| crystal | space group | case | theory | remark | result |
|---|---|---|---|---|---|
| monoclinic InGaZnO4 | P2/m, no. 10 | N at the O position, cation-ordered structure, O site coordinated by 2 Ga + 2 Zn (mean distance 2.03 Å), total magnetic moment 1 μB for q = 0 and 0 μB for q = -1 | HISS | such barriers missed their lab check, and real ones can be far lower | classical electron-capture energy barrier from the crossing of the configuration-coordinate curves, initial charge 0 0.00 eV; electron capture barrier from Marcus theory (initial charge state 0) 0.00 eV; classical h⁺ capture barrier (CCD curve crossing, q_initial = -1) 0.89 eV; Marcus-theory energy barrier to hole capture, initial charge -1 0.43 eV |
| α-cristobalite SiO2(101) surface with 4.9 single silanol groups per nm² | - | surface O atom (bonded to Si; accepting an H bond from N, accepting an H bond from O; level with the adsorbate-free surface's top heavy atom) beside reacted Zr(NMe2)4 (turned into C8H26N4Zr (with H2 from the slab, on O)), coverage = 0.61/nm2 | r2SCAN on r2SCAN+rVV10 geometries | other products may be lower | net Bader charge of the oxygen atom in the ground state -1.53 e; Bader atomic charge q(O) in the core-hole final state, hole charge counted -0.85 e |